DFT results

aqueous cleavage of the Si-O bond of Si(CH2NH2)(OH)2-OSiH3 (a cluster model of a low-k film or a silane's monolayer) by F⁻, 3 additional explicit H₂O, etchant at 1 mol L⁻¹, associative reaction path; LC-ωPBE-D3(BJ)/SMD//B3LYP-D4 (remark: this method missed its lab check); Gibbs energy barrier at 25 °C (largest rise from the reactants or any minimum reached first) 48.8 kJ/mol; log10 of the Eyring rate per bond in s⁻¹ (25 °C, 1 mol/L of etchant) 4.2
SiCl3OC(CH3)(CHC(CH3)(O))* → SiCl2OC(CH3)(CHC(CH3)(O))* + Cl* on Si-terminated NiSi2(111); r2SCAN+rVV10//rev-vdW-DF2 (remark: the same calculation in rev-vdW-DF2 missed its lab check); energy of the transition state relative to the gas-phase reactant -0.77 eV
interstitially incorporated Be in amorphous InGaZnO4, charge state +2, EF at midgap, averaged over the lowest-energy site of each cell; DD-PBE0 on r2SCAN geometries (remark: not checked against measurements; a learned potential made the glass); solution energy (against a free Be atom) -9.43 eV
Ni_Mo defect 5.0 Å beneath the Si-terminated surface of tetragonal MoSi2(112); RPBE on rescaled rev-vdW-DF2 geometries (remark: the same calculation in rev-vdW-DF2 missed its lab check on pure metals); substitution energy (Ni taken from ferromagnetic solid Ni, Mo returned to solid Mo) 1.80 eV
gaseous VCp2; ωB97M(2)//PBE0-D3(BJ); energy of the broken-symmetry doublet relative to the quartet 70.8 kJ/mol
low-density amorphous InGaZnO4 (5.53 g/cm³), metal with a share of the trapped electrons at an O vacancy holding one H (charge -1; with two electrons trapped on metals); HSE06 ΔSCF on r2SCAN geometries (remark: not checked against measurements; a learned potential made the glass; without the cell's charged background, about 0.2 eV higher per unit of positive charge; some sites may ionize in a larger cell; some sites aren't minima in HSE06; some sites include a lasting rearrangement of the glass; most sites are probably less stable than at charge +1); core-level In 3d binding-energy shift (relative to its element's mean in the defect-free film, mean over 26 sites where that is In) -0.45 eV; core-level In 3d binding-energy shift (relative to its element's mean in the defect-free film, lowest of 26 sites where that is In) -1.35 eV; core-level In 3d binding-energy shift (relative to its element's mean in the defect-free film, highest of 26 sites where that is In) 0.07 eV; core-level In 3d binding-energy shift (relative to its element's mean in the defect-free film, mean over the 10 sites where it's bonded to 3 O) -0.41 eV; core-level In 3d binding-energy shift (relative to its element's mean in the defect-free film, mean over the 11 sites where it's bonded to 4 O) -0.50 eV; core-level Zn 2p binding-energy shift (relative to its element's mean in the defect-free film, mean over 10 sites where that is Zn) 0.01 eV
gaseous SiFBrI, name: bromofluoroiodosilyl radical; B2GP-PLYP-D3(BJ)//ωB97X-D3(BJ) (remark: not checked against measurements); vertical ionization energy 8.73 eV; vertical electron affinity 2.01 eV; adiabatic electron affinity 2.97 eV; anion vertical detachment energy 3.60 eV
the gas-phase dissociation ZnH(SH)⁻ → Zn(SH) + H⁻; ωB97M-V//ωB97X-D3(BJ) (remark: not checked against measurements); dissociation energy at 0 K 2.72 eV
monoclinic (P21/c) HfO2, clamped to the polar phase's (011) plane at -1% biaxial strain, in its own lowest orientation; r2SCAN+rVV10; monoclinic angle 95.5 degrees; volume per cation site 35.30 Å³; mean in-plane stress (positive if tensile) 8.0 GPa
non-polar Pbcn phase of Hf0.5Zr0.5O2, epitaxially strained to the (001) plane of the polar phase at -1% biaxial strain, in its own lowest-energy orientation, single Hf16Zr16O64 SQS; r2SCAN+rVV10 (remark: not checked against measurements); shortest edge of the pseudocubic cell 4.989 Å; middle edge of the pseudocubic cell 5.198 Å; longest edge of the pseudocubic cell 5.661 Å
bare ruthenium(0001), tricarbonyl(1,3-cyclohexadiene)ruthenium adsorbed on a full inhibitor layer of butylphosphonic acid (bound by BuPO3H2 → PC4H10O3* + ½ H2; 5.7 per nm²), lateral cell area 1.57 nm², under 10 Pa of gas; transition-state theory on optB88-vdW//r2SCAN+rVV10 (remark: not checked against measurements; the reference layer relaxed to a lower form; with estimated vibrations); log10 of the equilibrium fractional coverage by the intact molecule, ignoring reactions (250 °C) -7.8
silicon, Nb interstitial (Nb(i)), charge +2, spin 3/2, about Td symmetry, nucleus: Nb with 10 Si at 2.49 to 2.79 Å, part of the defect and with the most spin; DD-PBE0 on HSE06 geometries (remark: sensitive to the k-mesh); net spin on the atom (in its Voronoi cell) 1.022 electrons
free-standing (100) film of 2 cation layers cut from body-centred tetragonal (P42/mnm) ZnO, hkl relative to a 5.5 Å × 5.5 Å × 3.3 Å cell, unpassivated; r2SCAN on r2SCAN+rVV10 geometries (remark: not checked against measurements); surface energy (mean of both faces) 0.71 J/m2; energy relative to the bulk wurtzite (P63mc) phase 462.4 meV per cation; energy of the crystal that it was cut from relative to the bulk wurtzite (P63mc) phase 65.5 meV per cation; magnitude of the difference between its faces' vacuum levels 0.00 eV
gallium nitride, Ag dopant on a Ga site (Ag(Ga)), spin state with total moment 3 μB for defect charge +1 and 2 μB for defect charge 0; HISS (remark: this method missed its lab check); transition level above valence band (+1/0) 0.97 eV; transition level below conduction band (+1/0) 3.09 eV
Ir_2 adsorbed on a 2D h-BN monolayer, lowest-energy flat-lying configuration; r2SCAN+rVV10; shortest Ir-Ir distance within the cluster 2.31 Å; shortest distance to a surface N atom 2.15 Å; net Bader charge on the cluster -0.06 e; net Hirshfeld spin moment on the cluster 1.9 μB; adhesion energy against the free cluster frozen in this shape (positive if bound) 0.93 eV
a-Si3N4 slab terminated by NH2 (4.3 nm⁻²) and NH (4.3 nm⁻²), reaction N-H* + Ru(tmm)(CO)3 → N-Ru(CO)3(tmm·H)* (Ru(tmm)(CO)3 = tricarbonyl(trimethylenemethane)ruthenium) at a full inhibitor layer of benzoic acid (bound by PhCOOH + NH2* → C7H5O2* + NH3; 4.3 per nm²), less one molecule per cell,, 1.16 nm² supercell; ωB97M-V//r2SCAN+rVV10 (remark: not checked against measurements; from a constrained structure, not a true saddle; its edge-sharing tetrahedra may be unusually reactive; one patch of a glass that a learned potential made; the slab has a lower form; the true top may be higher); transition-state energy (relative to the separated reactants) 2.04 eV; activation barrier (from the adsorbed state) 2.69 eV; shift of the transition-state energy by the inhibitor (inhibited less uninhibited surface, each at its best site) 1.49 eV
amorphous SiO2 slab terminated with OH at an areal density of 4.1 nm⁻², etch step (*O)SiF3 + H2(g) → *OH + SiHF3(g) (H2 breaking the last Si-O back bond; once the site has reacted with 2 HF), Si site with initial Si-F bond lengths of 1.56, 1.57 and 1.57 Å and Si-O of 1.60 Å, cleavage of the 1.60 Å bond, 1.45 nm² surface cell; HSE06-D3(BJ)//r2SCAN+rVV10 (remark: r2SCAN+rVV10 missed its lab check on barriers; one patch of a glass that a learned potential made; one site of one small amorphous model; the surface is metastable, as it has a lower form); activation barrier (from the adsorbed state) 2.39 eV; transition-state energy (relative to the separated reactants) 2.29 eV; reverse barrier (from the adsorbed products) 1.52 eV
gas-phase reaction e + Mo(O)H → MoO + H⁺ + 2e; ωB97M-V//ωB97X-D3(BJ) (remark: not checked against measurements); thermochemical threshold energy at 0 K 16.45 eV
addition channel of the gas-phase MoOF4 + BH3 reaction leading to MoH(BH2O)F4; ωB97X-D3(BJ) (remark: a species has a lower, rearranged form); B-H distance (broken bond, in the product) 3.12 Å; B-H Mayer bond order (broken bond, in the product) 0.00; Mo-H distance (new bond in the product) 1.65 Å; Mo-H Mayer bond order (new bond in the product) 0.92; B-O distance (new bond in the product) 1.36 Å; B-O Mayer bond order (new bond in the product) 1.08
amorphous indium zinc oxide (In:Zn = 5:1 in atomic ratio) with interstitial hydrogen, sample #3, 174 atoms; r2SCAN + transition-state theory (remark: a learned potential made the glass; the activation energy is too high, to judge by measurements; corrected for the glass's own relaxation); log10 of the defect's diffusivity in cm²/s (charge +1, at 100 °C) -15.3; log10 of the defect's diffusivity in cm²/s (charge +1, at 200 °C) -12.5; log10 of the defect's diffusivity in cm²/s (charge +1, at 300 °C) -10.6; log10 of the defect's diffusivity in cm²/s (charge +1, at 400 °C) -9.4
interstitial H in amorphous In-Ga-Zn oxide (In:Ga:Zn = 5:1:3), 168-atom sample no. 1; HSE06 (relaxed in HSE06) + transition-state theory with r2SCAN prefactors (remark: a learned potential made the glass; the activation energy is too high, to judge by measurements); log10 of the defect's diffusivity in cm²/s (charge +1, at 100 °C) -17.1; log10 of the defect's diffusivity in cm²/s (charge +1, at 200 °C) -13.8; log10 of the defect's diffusivity in cm²/s (charge +1, at 300 °C) -11.6; log10 of the defect's diffusivity in cm²/s (charge +1, at 400 °C) -10.1
In- and Ta-codoped o-ZrO2 (Pca2₁), In at 6.25% and Ta at 6.25% of the cation sublattice, stress-free, one Zr28In2Ta2O64 SQS, monodomain, 1 = long axis, 3 = polarization direction with fluorite as the nonpolar reference; DFT-HSE06 (remark: not checked against measurements); elastic constant C11 320 GPa; elastic constant C22 394 GPa; elastic constant C33 387 GPa; elastic constant C23 129 GPa; elastic constant C13 89 GPa; elastic constant C12 124 GPa
a free-standing (010) film of 7 cation layers cut from monoclinic (P21/c) ZrO2, bare; one-shot HSE06 on r2SCAN+rVV10 orbitals and geometries (remark: this method missed its lab check; the k-mesh can miss a band edge); ionisation energy (from the bulk band edge, mean of both faces) 8.81 eV
gas-phase reaction between GeCl4 and CH3 yielding GeCl3 and CH3Cl by abstraction; CCSD(T)//ωB97X-D3(BJ); reaction enthalpy at 298 K 42.5 kJ/mol
gas-phase reaction Mg(NEtMe)2 → MgH(NEtMe) + MeN=CHMe; ωB97M-V//PBE0-D3(BJ) in PySCF (remark: not checked against measurements); reaction enthalpy at 298 K 119.7 kJ/mol
Σ35 (513)[11-2] symmetric tilt grain boundary in fcc Al; RPBE (remark: not checked against measurements); work of separation 1.39 J/m²
Dy2O3 in Ia-3, Sb on Dy's site, on the 8a site with 6 O neighbours at a mean 2.28 Å; r2SCAN with HSE06 band edges; highest stable charge 2 e; lowest stable charge -2 e
Pt segregant at the coincidence interface between Cu(111) and β-Si3N4(0001), solute coverage 1 atom per 0.50 nm², 9:1 coincidence cell, 0° rotation, Si3N4 strained -0.3% and -0.3%; DFT-r2SCAN (remark: not checked against measurements; an idealized interface, with no sites tried inside the Si3N4; the conductor would break within itself first; the fracture surfaces are metastable); free-surface segregation energy from a substitutional site in bulk Cu (negative if bound) (solute on the Cu fracture surface) -0.03 eV
oxygen interstitial (O_i) in a-In-Ga-Zn-O with In:Ga:Zn = 1:1:2, at a site where it rests at charge 0 as a peroxide ion, with O bonded to Ga at 1.93 Å, In at 2.19 Å, and O bonded to In at 2.07 Å, Zn at 2.20 Å, Fermi level at the conduction band minimum, against ½O2; DFT-HSE06 (remark: a learned potential made the glass; not checked against measurements, and a related check on crystals missed; one site in one model); formation energy (charge 0) 1.15 eV; formation energy (charge -2) -0.71 eV
H3PO4-mediated Si–N bond hydrolysis in Si(NH2)3–N(CH3)2 (SiCN cluster model) in water, 3 additional explicit H₂O, etchant at 1 mol L⁻¹, associative reaction path; ωB97M-V/C-PCM//B3LYP-D4 (remark: this method missed its lab check); Gibbs energy of the product complex relative to the separated reactants (25 °C) -131.8 kJ/mol
atomic C adsorbed on Sc/Si-terminated ScSi(010) (axes c < a < b); optB88-vdW//rev-vdW-DF2 (remark: the same calculation in rev-vdW-DF2 missed its lab check); formation energy (against CH4(g) and H2(g)) 2.20 eV
B-doped rocksalt Al0.67Sc0.33N with 12.5% of the cation sites substituted, cell and ions relaxed to zero stress, single Al26Sc16B6N48 SQS cell; r2SCAN+rVV10; mean Bader charge of Al 2.52 e; mean Bader charge of Sc 1.90 e; mean Bader charge of B 2.23 e; mean Bader charge of N -2.28 e